DFT results

## Ca8Zn3CdSi4 (space group Pm-3m)
optB88-vdW results
remark: doubtful: it includes the strain energy of another functional's geometry
alloy formation enthalpy from the Fm-3m parent compounds Ca2ZnSi and Ca2CdSi: 0.265 meV/atom

## ordered Ca2Zn0.25Cd0.75Si (space group #221)
PBEsol results
alloy formation enthalpy from the Fm-3m parent compounds Ca2ZnSi and Ca2CdSi: 0.619 meV/atom